At the r2SCAN on HSE06 geometries level, Y on Al's site next to interstitial N in wurtzite AlN [P63mc] (charge +1, spin 1, about C1 symmetry, nucleus: Al with 4 N at 1.81 to 1.86 Å, 1.81 Å from the atom with the most spin) shows a ²⁷Al CQ of 11.4 MHz and a local spin population from Voronoi analysis of 0.028 electrons.
At the r2SCAN on HSE06 geometries level, C on O's site next to Ga on Al's site in alpha-Al2O3 [R-3c] (charge 0, spin 1, about C1 symmetry, nucleus: Al with 5 O at 1.85 to 1.99 Å and 1 C at 1.94 Å, 1.94 Å from the atom with the most spin) shows a ²⁷Al CQ of -9.44 MHz and a local spin population from Voronoi analysis of 0.031 electrons.